DFT results

HSE06@PBE gives α-gallium fluoride a calculated band gap of 7.32 eV. In the lab, it shows a band gap of 9.8 eV. B3LYP predicts that GaIn3N4 [P-4m2, No. 115] has a calculated band gap of 1.31 eV.